Compound, System, Method, Remark, Change in the product's energy relative to the separated reactants on including ZPE [eV]
H-terminated Si(001)-(2×1) under +1.5% biaxial strain, "reaction SiH2(g) + H* → SiH3* (insertion in a surface bond) at a surface Si atom, slab model with a 2.44 nm² lateral cell", r2SCAN+rVV10, a structure isn't fully relaxed, 0.15